{"formula": "the gas-phase reaction SbH2Br → SbH + HBr", "xc": "r²SCAN-D4//PBE0-D3(BJ)", "remark": "not checked against measurements", "ΔrH(298 K) [kJ mol⁻¹]": 161.6}
{"formula": "oxygen ingress at the Al/Rh-terminated (110) face of RhAl", "case": "O_ads → O_sub for the weakest-bound of 4 adatoms per cell (5.3 atoms nm⁻²), minimum-energy sites, subsurface site taken within the first 2.15 Å, coadsorbates staying on the surface", "xc": "BEEF-vdW on rescaled rev-vdW-DF2 geometries", "remark": "not checked against measurements", "overall activation barrier Ea (not ZPE-corrected) [eV]": 2.32}
{"formula": "Mo-substitutional Si in freestanding ML 2H-MoTe2", "xc": "HSE", "remark": "the spin is unsure; such sites, shapes and spins missed their lab check", "μ_spin, net, at charge +2 [μB]": 2, "μ_spin, net, at charge +1 [μB]": 3}
{"formula": "Ge dangling bond (backed by two Si and one Ge) with added F near the interface of SiO2 on relaxed Si0.25Ge0.75(001)", "case": "within Si0.25Ge0.75, 0.9 Å from interface no. 1", "xc": "HSE", "remark": "one site in one model; shallow levels aren't counted; a lower structure may be missing", "charge state with the lowest formation energy at every Fermi level in the Si0.25Ge0.75 gap [e]": 0.00}